Computed values

Crystal & Symmetry & Theory & Result & measured \\
\hline
AgZr$_{3}$Te$_{6}$ & P$\bar{3}$1m & r2SCAN meta-GGA & D$_{calc}$ 6.35 g/cm^3; energy relative to competing phases 34 meV atom⁻¹; energy of cohesion 4.27 eV per atom; total DOS at the Fermi energy 0.38 per eV per atom & - \\
Pd$_{3}$Cu & P2/m & r2SCAN meta-GGA & D$_{calc}$ 11.23 g/cm^3; energy relative to competing phases 13 meV atom⁻¹; energy of cohesion 4.09 eV per atom; total DOS at the Fermi energy 1.20 per eV per atom & - \\
CuNi2ScTe8 & P-3m1 & r2SCAN+rVV10 & D$_{calc}$ 7.08 g/cm^3; energy relative to competing phases 41 meV atom⁻¹; energy of cohesion 3.58 eV per atom; total DOS at the Fermi energy 0.47 per eV per atom & - \\
Na$_{3}$MnO$_{4}$ & Pmn2$_{1}$ & r2SCAN meta-GGA & D$_{calc}$ 2.70 g/cm^3; energy relative to competing phases -51 meV atom⁻¹; energy of cohesion 4.08 eV per atom & - \\
MgFe6Ge6 & P6/mmm & r2SCAN meta-GGA & D$_{calc}$ 7.34 g/cm^3; energy relative to competing phases 24 meV atom⁻¹; energy of cohesion 4.13 eV per atom; total DOS at the Fermi energy 0.25 per eV per atom & density 7.3 g/cm³ \\
YCu$_{2}$Al$_{3}$ & P6/mmm & r2SCAN meta-GGA & D$_{calc}$ 5.00 g/cm^3; energy relative to competing phases -7 meV atom⁻¹; energy of cohesion 4.26 eV per atom; total DOS at the Fermi energy 0.25 per eV per atom & - \\
Ta$_{4}$Mo$_{2}$Re$_{2}$O$_{23}$ & R32 & r2SCAN+rVV10 & D$_{calc}$ 6.33 g/cm^3; energy relative to competing phases 32 meV atom⁻¹; energy of cohesion 6.49 eV per atom & - \\
Lu$_{4}$Ta$_{12}$O$_{35}$Se & Cm & r2SCAN meta-GGA & D$_{calc}$ 9.09 g/cm^3; energy relative to competing phases 42 meV atom⁻¹; energy of cohesion 7.32 eV per atom & - \\
Mg2As2O7 & P21/c & r2SCAN meta-GGA & D$_{calc}$ 3.96 g/cm^3; energy relative to competing phases -4 meV atom⁻¹; energy of cohesion 4.69 eV per atom & Mg2As2O7 (thortveitite type, C2/m): density 4.004 g/cm³ (X-ray density) \\
Mg10Sb2Te7 & R-3m & r2SCAN+rVV10 & D$_{calc}$ 4.62 g/cm^3; energy relative to competing phases 45 meV atom⁻¹; energy of cohesion 3.02 eV per atom & - \\
Li$_{2}$Mg$_{22}$N$_{7}$F$_{25}$ & Pmm2 & r2SCAN+rVV10 & D$_{calc}$ 3.16 g/cm^3; energy relative to competing phases 48 meV atom⁻¹; energy of cohesion 4.65 eV per atom & - \\
LaSc$_{18}$Hf$_{5}$N$_{24}$ & I4/mmm & DFT (PBEsol) & D$_{calc}$ 6.58 g/cm^3; energy relative to competing phases 44 meV atom⁻¹; total DOS at the Fermi energy 0.13 per eV per atom & - \\